Simulation summary

Formula	System	Functional	Remark	Result
amorphous Ga2O3	Ga atom (bonded to 6 O; 3.95 Å from the defect) at interstitial H (charge -1; as H on metal; nearest metals Ga at 1.5 Å, Ga at 2.4 Å, Ga at 3.1 Å, Ga at 3.2 Å and Ga at 3.3 Å)	r²SCAN	such values missed their lab check; a learned potential made the glass; usually not the lowest form at this charge	⁷¹Ga quadrupole coupling C_Q (eQV_zz/h) 15.3 MHz; asymmetry parameter η of the electric field gradient tensor 0.76
indium gallium oxide (amorphous, 1 In per 2 Ga)	Ga atom (bonded to 5 O at 1.84 to 2.20 Å), defect-free, quenched sample 4	r²SCAN with semicore states	such values missed their lab check; a learned potential made the glass	⁷¹Ga quadrupole coupling C_Q (eQV_zz/h) 19.0 MHz
gallium zinc oxide (amorphous, 1 Ga per 1 Zn)	Ga atom (bonded to 4 O; 2.60 Å from the defect) at interstitial H (charge +1; as a hydroxyl; nearest metals Zn at 2.3 Å, Ga at 2.3 Å, Zn at 2.4 Å, Ga at 2.6 Å and Ga at 2.6 Å)	LAK on r²SCAN geometries	such values missed their lab check; a learned potential made the glass	⁷¹Ga quadrupole coupling C_Q (eQV_zz/h) -15.1 MHz
gallium zinc oxide (amorphous, 2 Ga per 1 Zn)	Ga atom (bonded to 5 O at 1.84 to 2.25 Å), defect-free, quenched sample 4	LAK on r²SCAN geometries	such values missed their lab check; a learned potential made the glass	⁷¹Ga quadrupole coupling C_Q (eQV_zz/h) -9.6 MHz
amorphous indium gallium zinc oxide with an atomic ratio of In:Ga:Zn = 2:1:2	Ga atom (bonded to 4 O at 1.84 to 1.89 Å), defect-free, quenched sample 5	r²SCAN with semicore states	such values missed their lab check; a learned potential made the glass	⁷¹Ga quadrupole coupling C_Q (eQV_zz/h) 29.4 MHz
indium gallium oxide (amorphous, 1 In per 1 Ga)	Ga atom (bonded to 4 O; 2.38 Å from the defect) at interstitial H (charge +1; as a hydroxyl; nearest metals Ga at 2.4 Å, Ga at 2.4 Å, In at 2.8 Å, In at 2.9 Å and Ga at 3.0 Å)	HSE06 on r²SCAN geometries	such values missed their lab check; a learned potential made the glass; includes a lasting rearrangement of the glass	⁷¹Ga quadrupole coupling C_Q (eQV_zz/h) 23.1 MHz
indium gallium oxide (amorphous, 1 In per 5 Ga)	Ga atom (bonded to 4 O; 3.81 Å from the defect) at an O vacancy holding two H (charge 0; as two H on metals; the missing O was bonded to 3 Ga; nearest metals Ga at 1.9 Å, Ga at 2.0 Å, Ga at 2.1 Å, Ga at 3.7 Å and Ga at 3.9 Å)	r²SCAN	such values missed their lab check; a learned potential made the glass	⁷¹Ga quadrupole coupling C_Q (eQV_zz/h) -14.5 MHz; asymmetry parameter η of the electric field gradient tensor 0.44
InGaZnO<sub>4</sub> in the amorphous state	Ga atom (bonded to 4 O; 3.53 Å from the defect) at an O vacancy holding one H (charge -1; as H on metal; the missing O was bonded to 3 In; nearest metals In at 1.7 Å, In at 1.8 Å, In at 2.2 Å, Zn at 3.1 Å and In at 3.2 Å)	HSE06 on r²SCAN geometries	such values missed their lab check; a learned potential made the glass; it may ionize in a larger cell; metals trap two of the electrons, and in HSE06 such forms are almost never as stable as charge +1	⁷¹Ga quadrupole coupling C_Q (eQV_zz/h) 14.6 MHz
amorphous In-Ga oxide (In:Ga = 2:1)	Ga atom (neighbours O at 1.89, 1.95, 1.97 and 1.98 Å; H at 1.65 Å; nearest metal Ga at 3.10 Å; 1.65 Å from the defect) at an O vacancy holding one H (charge +1; as H on metal; the missing O was bonded to 1 In and 2 Ga; nearest metals In at 1.6 Å, Ga at 1.9 Å, Ga at 3.2 Å, In at 3.2 Å and Ga at 3.3 Å)	LAK on r²SCAN geometries	such values missed their lab check; a learned potential made the glass; includes a lasting rearrangement of the glass; the sign means little, as η is near 1	⁷¹Ga quadrupole coupling C_Q (eQV_zz/h) 9.8 MHz; asymmetry parameter η of the electric field gradient tensor 0.92
amorphous indium gallium zinc oxide with an atomic ratio of In:Ga:Zn = 1:3:2	Ga atom (bonded to 4 O; 3.16 Å from the defect) at an O vacancy holding one H (charge -1; as H on metal; the missing O was bonded to 2 Ga and 1 Zn; nearest metals Ga at 1.6 Å, Zn at 1.7 Å, Ga at 1.9 Å, Ga at 2.9 Å and Zn at 3.4 Å)	LAK on r²SCAN geometries	such values missed their lab check; a learned potential made the glass; it may ionize in a larger cell; metals trap two of the electrons, and in HSE06 such forms are almost never as stable as charge +1	⁷¹Ga quadrupole coupling C_Q (eQV_zz/h) 8.5 MHz
amorphous indium gallium zinc oxide with an atomic ratio of In:Ga:Zn = 3:2:1	Ga atom (bonded to 4 O at 1.85 to 1.90 Å), defect-free, quenched sample 4	r²SCAN with semicore states	such values missed their lab check; a learned potential made the glass	⁷¹Ga quadrupole coupling C_Q (eQV_zz/h) 16.5 MHz
amorphous indium gallium zinc oxide with an atomic ratio of In:Ga:Zn = 2:1:3	Ga atom (bonded to 4 O; 3.80 Å from the defect) at an O vacancy holding one H (charge -1; as H on metal; the missing O was bonded to 1 In and 2 Zn; nearest metals Zn at 1.2 Å, In at 1.8 Å, Zn at 2.0 Å, Zn at 3.2 Å and Zn at 3.3 Å)	HSE06 on r²SCAN geometries	such values missed their lab check; a learned potential made the glass; it may ionize in a larger cell; metals trap two of the electrons, and in HSE06 such forms are almost never as stable as charge +1	⁷¹Ga quadrupole coupling C_Q (eQV_zz/h) -12.6 MHz
amorphous indium gallium zinc oxide with an atomic ratio of In:Ga:Zn = 1:2:1	Ga atom (neighbours O at 1.90, 1.92, 2.06 and 2.12 Å; H at 1.60 Å; nearest metal Zn at 2.86 Å; 1.6 Å from the defect) at interstitial H (charge -1; as H on metal; nearest metals Ga at 1.6 Å, In at 2.1 Å, Zn at 2.9 Å, Zn at 3.4 Å and Zn at 3.4 Å)	LAK on r²SCAN geometries	such values missed their lab check; a learned potential made the glass; usually not the lowest form at this charge; includes a lasting rearrangement of the glass	⁷¹Ga quadrupole coupling C_Q (eQV_zz/h) 22.2 MHz; asymmetry parameter η of the electric field gradient tensor 0.81
amorphous indium gallium zinc oxide with an atomic ratio of In:Ga:Zn = 4:1:1	Ga atom (bonded to 4 O and 1 H; to 6 O without the defect; 1.74 Å from the defect) at an O vacancy with one H 3.6 Å away (charge -1; as H on metal; the missing O was bonded to 2 In, 1 Ga and 1 Zn; the metals nearest to the vacant site are Zn at 1.8 Å, In at 1.8 Å, Zn at 2.5 Å, In at 2.7 Å and In at 3.5 Å)	r²SCAN	such values missed their lab check; a learned potential made the glass; it may ionize in a larger cell; metals trap two of the electrons, and in HSE06 such forms are almost never as stable as charge +1	⁷¹Ga quadrupole coupling C_Q (eQV_zz/h) -18.2 MHz; asymmetry parameter η of the electric field gradient tensor 0.25
amorphous In-Ga-Zn oxide (In:Ga:Zn = 1:1:4)	Ga atom (bonded to 4 O; 2.89 Å from the defect) at interstitial H (charge +1; as a hydroxyl; nearest metals Zn at 2.4 Å, Zn at 2.4 Å, Zn at 2.5 Å, Zn at 2.7 Å and In at 2.7 Å)	r²SCAN	such values missed their lab check; a learned potential made the glass	⁷¹Ga quadrupole coupling C_Q (eQV_zz/h) 12.4 MHz; asymmetry parameter η of the electric field gradient tensor 0.62
amorphous indium gallium zinc oxide with an atomic ratio of In:Ga:Zn = 1:4:1	Ga atom (bonded to 4 O and 1 H; to 5 O without the defect; 1.93 Å from the defect) at an O vacancy holding one H (charge -1; as H on metal; the missing O was bonded to 1 In and 2 Ga; nearest metals Ga at 1.8 Å, Ga at 2.0 Å, In at 2.5 Å, Zn at 3.3 Å and Ga at 3.4 Å)	HSE06 on r²SCAN geometries	such values missed their lab check; a learned potential made the glass; it may ionize in a larger cell; metals trap two of the electrons, and in HSE06 such forms are almost never as stable as charge +1; the sign means little, as η is near 1	⁷¹Ga quadrupole coupling C_Q (eQV_zz/h) -20.1 MHz
gallium zinc oxide (amorphous, 5 Ga per 1 Zn)	Ga atom (bonded to 4 O; 3.81 Å from the defect) at an O vacancy (charge 0; the missing O was bonded to 2 Ga and 1 Zn; nearest metals Ga at 1.6 Å, Ga at 1.6 Å, Zn at 2.3 Å, Ga at 2.9 Å and Ga at 3.2 Å)	LAK on r²SCAN geometries	such values missed their lab check; a learned potential made the glass	⁷¹Ga quadrupole coupling C_Q (eQV_zz/h) 25.0 MHz
amorphous In-Ga-Zn oxide (In:Ga:Zn = 2:3:1)	Ga atom (bonded to 5 O; 3.27 Å from the defect) at interstitial H (charge -1; as a hydroxyl; nearest metals Zn at 2.4 Å, Zn at 2.5 Å, In at 2.6 Å, Ga at 2.9 Å and Ga at 3.3 Å)	LAK on r²SCAN geometries	such values missed their lab check; a learned potential made the glass; metals trap two of the electrons, and in HSE06 such forms are almost never as stable as charge +1; includes a lasting rearrangement of the glass	⁷¹Ga quadrupole coupling C_Q (eQV_zz/h) -9.8 MHz
gallium zinc oxide (amorphous, 1 Ga per 2 Zn)	Ga atom (bonded to 4 O at 1.83 to 1.87 Å), defect-free, quenched sample 7	r²SCAN with semicore states	such values missed their lab check; a learned potential made the glass	⁷¹Ga quadrupole coupling C_Q (eQV_zz/h) -8.2 MHz
amorphous indium gallium zinc oxide with an atomic ratio of In:Ga:Zn = 3:1:1	Ga atom (bonded to 4 O; 3.16 Å from the defect) at an O vacancy (charge 0; the missing O was bonded to 2 In, 1 Ga and 1 Zn; nearest metals Ga at 1.4 Å, In at 2.0 Å, In at 2.2 Å, Zn at 2.6 Å and Ga at 3.2 Å)	LAK on r²SCAN geometries	such values missed their lab check; a learned potential made the glass; it may ionize in a larger cell	⁷¹Ga quadrupole coupling C_Q (eQV_zz/h) -12.4 MHz